DFT results

With DFT-PBEsol, we obtain for Pd4Pt2Ge3 (space group Amm2) (remark: doubtful: it includes the strain energy of another functional's geometry) a formation energy referenced to the P6̄2m phases of Pt₂Ge and Pd₂Ge of -29.65 meV per atom.